Computed values

According to DFT (r2SCAN), PdAu2Cu9 [P-3m1] has a near-Fermi-level density of states (DOS, window half-width ≈ 0.4 eV) of 0.262 states/eV per atom.
At the hybrid DFT (HSE06) level, ordered Co2Si0.5Ge0.5 [P4/mmm] (remark: doubtful: the cells may be in different spin or electronic states, so their differences needn't come from the stated change) shows a near-Fermi-level density of states (DOS, window half-width ≈ 0.4 eV) of 0.525 states/eV per atom, a spin polarisation of the electronic states near the Fermi level of -31.14 %, a largest local magnetic moment (spin contribution) of 1.565 Bohr magnetons and a Co2Si–Co2Ge mixing energy (Fm-3m endmembers as reference) of -191.7 meV atom⁻¹.
At the BEEF-vdW level, FeMn4Ni4 [I4/mmm] (remark: not the ground state; doubtful) shows a near-Fermi-level density of states (DOS, window half-width ≈ 0.4 eV) of 1.249 states/eV per atom, a spin polarisation of the electronic states near the Fermi level of 8.29 % and a largest local magnetic moment (spin contribution) of 2.130 Bohr magnetons.
According to DFT (r2SCAN), CuInGe2O6 [R3] has a near-Fermi-level density of states (DOS, window half-width ≈ 0.4 eV) of 0.653 states/eV per atom.
At the mBEEF level, Al5B2P2Sb5 [R3m] (with the lattice vectors of Al5B2P2As5) shows a near-Fermi-level density of states (DOS, window half-width ≈ 0.4 eV) of 0.091 states/eV per atom.
According to hybrid DFT (HSE06), Si3Sb4 [P63/m] (remark: doubtful) has a near-Fermi-level density of states (DOS, window half-width ≈ 0.4 eV) of 0.226 states/eV per atom.
According to OFR2, MgLaY [I4mm] (shear strain of +3.38% between the [110] and [001] directions) has a near-Fermi-level density of states (DOS, window half-width ≈ 0.4 eV) of 1.242 states/eV per atom.
At the hybrid DFT (HSE06) level, W2Nb2S4Te3Se [Pm] shows a near-Fermi-level density of states (DOS, window half-width ≈ 0.4 eV) of 0.301 states/eV per atom.
At the DFT (r2SCAN) level, CuNi5B6 [Cm] shows a near-Fermi-level density of states (DOS, window half-width ≈ 0.4 eV) of 0.242 states/eV per atom.
At the DFT (r2SCAN) level, Cu2SiTe3 [Cm] shows a near-Fermi-level density of states (DOS, window half-width ≈ 0.4 eV) of 0.155 states/eV per atom and an ω_max(Γ) of the simulation cell of 355.6 cm^-1.
According to DFT (r2SCAN), Fe4Si3Ge [Im-3m] (remark: doubtful) has a near-Fermi-level density of states (DOS, window half-width ≈ 0.4 eV) of 0.367 states/eV per atom.
According to DFT (LDA), Ba6InGaO10 [I-42m] ((001) in-plane biaxial strain of +3%) has a near-Fermi-level density of states (DOS, window half-width ≈ 0.4 eV) of 1.129 states/eV per atom.
At the DFT (r2SCAN) level, SrNiC [P42/mmc] shows a near-Fermi-level density of states (DOS, window half-width ≈ 0.4 eV) of 0.432 states/eV per atom and an ω_max(Γ) of the simulation cell of 755.4 cm^-1.
According to DFT-PBEsol, ZrTi2N [C2/m] has a near-Fermi-level density of states (DOS, window half-width ≈ 0.4 eV) of 0.602 states/eV per atom.
According to PBEsol+SOC, Ca3EuSn8 [P-3m1] has a near-Fermi-level density of states (DOS, window half-width ≈ 0.4 eV) of 0.494 states/eV per atom, a largest local magnetic moment (spin contribution) of 6.580 Bohr magnetons, a magnitude of the largest atomic orbital magnetic moment of 0.213 Bohr magnetons and a CaSn2–EuSn2 mixing energy (P-3m1 endmembers as reference) of 3.089 meV atom⁻¹.
At the GFN1-xTB (tight binding) level, Nb3MoS8 [R3m] (remark: doubtful: it relaxed to a cell whose proportions differ from the given one's by over 8%) shows a near-Fermi-level density of states (DOS, window half-width ≈ 0.4 eV) of 0.803 states/eV per atom.
According to hybrid DFT (HSE06), TaVCu6Zn4 [I4/mmm] (shear strain of +1.2% between the [110] and [001] directions) has a near-Fermi-level density of states (DOS, window half-width ≈ 0.4 eV) of 0.353 states/eV per atom, a strain energy Es of 0.589 meV atom⁻¹ and a tangential stress of 1.192 GPa.
According to DFT (r2SCAN), YScAg3 [Cmcm] has a near-Fermi-level density of states (DOS, window half-width ≈ 0.4 eV) of 0.624 states/eV per atom, an ω_max(Γ) of the simulation cell of 191.8 cm^-1 and a Sc2Ag3–Y2Ag3 mixing energy (I4/mmm endmembers as reference) of 13.69 meV atom⁻¹.
According to DFT (LDA), RuRh2In2Ga [I4/mmm] has a near-Fermi-level density of states (DOS, window half-width ≈ 0.4 eV) of 0.418 states/eV per atom.
At the DFT (LDA) level, Ti2NbCoIr2Al6 [Amm2] shows a near-Fermi-level density of states (DOS, window half-width ≈ 0.4 eV) of 0.520 states/eV per atom.
At the DFT (r2SCAN) level, Y3Co2Ni [P4/mmm] shows a near-Fermi-level density of states (DOS, window half-width ≈ 0.4 eV) of 0.473 states/eV per atom, a spin polarisation of the electronic states near the Fermi level of 16.18 % and a largest local magnetic moment (spin contribution) of 1.323 Bohr magnetons.
At the rev-vdW-DF2 level, CaCuZn2Sn [Fmm2] shows a near-Fermi-level density of states (DOS, window half-width ≈ 0.4 eV) of 0.459 states/eV per atom.
At the DFT (r2SCAN) level, GeSi5C5Sn [P3m1] (5 GPa) shows a near-Fermi-level density of states (DOS, window half-width ≈ 0.4 eV) of 0.102 states/eV per atom.
At the rev-vdW-DF2 level, Ti3SiN2 [P63/mmc] shows a near-Fermi-level density of states (DOS, window half-width ≈ 0.4 eV) of 0.404 states/eV per atom.
According to DFT-PBEsol, TaVAu10 [Imm2] (remark: not the ground state) has a near-Fermi-level density of states (DOS, window half-width ≈ 0.4 eV) of 0.557 states/eV per atom, a spin polarisation of the electronic states near the Fermi level of 17.11 %, a VRH shear modulus G of 49.55 GPa, a polycrystalline Young's modulus (Hill) of 136.1 GPa, an ω_max(Γ) of the simulation cell of 193.5 cm^-1 and a largest local magnetic moment (spin contribution) of 1.737 Bohr magnetons.
At the hybrid DFT (HSE06) level, NbRh2Zn [Fmmm] shows a near-Fermi-level density of states (DOS, window half-width ≈ 0.4 eV) of 0.288 states/eV per atom.
According to DFT (LDA), Ag2PbSTe2 [Cmc21] (with the lattice vectors of Ag2GeSTe2) has a near-Fermi-level density of states (DOS, window half-width ≈ 0.4 eV) of 0.499 states/eV per atom.
At the DFT-PBEsol level, GaAl6N3As4 [R3m] shows a near-Fermi-level density of states (DOS, window half-width ≈ 0.4 eV) of 0.106 states/eV per atom.
According to HSE12s, CaYIr2Al [C2] has a near-Fermi-level density of states (DOS, window half-width ≈ 0.4 eV) of 0.375 states/eV per atom.
According to hybrid DFT (HSE06), Ba3Hf3Sb2P4 [P-1] has a near-Fermi-level density of states (DOS, window half-width ≈ 0.4 eV) of 0.143 states/eV per atom.
According to DFT-PBEsol, YLu3Ag2O4 [Amm2] has a near-Fermi-level density of states (DOS, window half-width ≈ 0.4 eV) of 0.188 states/eV per atom, a VRH shear modulus G of 38.91 GPa, a polycrystalline Young's modulus (Hill) of 102.0 GPa, an ω_max(Γ) of the simulation cell of 610.1 cm^-1, an Y2AgO2–Lu2AgO2 mixing energy (I4/mmm endmembers as reference) of 1.787 meV atom⁻¹ and a ν_VRH of 0.311.
At the DFT (r2SCAN) level, Nb2TiSnS8 [P-1] (uniaxial ε_[001] = +3%, ε⊥ = 0) shows a near-Fermi-level density of states (DOS, window half-width ≈ 0.4 eV) of 0.412 states/eV per atom.